First-principles data

## the reaction H2O* → OH* + H* on Rh(100)
rev-vdW-DF2 results
O-H distance in the transition state (breaking bond): 1.33 Å
magnitude of the transition state's imaginary frequency (rigid slab): 1250 cm-1
net Bader charge on the adsorbate in the transition state: -0.25 e
zero-point correction to the forward barrier: -0.21 eV

## loss of one H atom from adsorbed H2O to the Ru(0001) surface, leaving OH* and H*, at a CO precoverage of 9.8 per nm², lateral cell area: 1.02 nm²
rev-vdW-DF2 results
O-H distance in the transition state (breaking bond): 1.50 Å
magnitude of the transition state's imaginary frequency (rigid slab): 1103 cm-1
net Bader charge on the adsorbate in the transition state: -0.30 e
zero-point correction to the forward barrier: -0.23 eV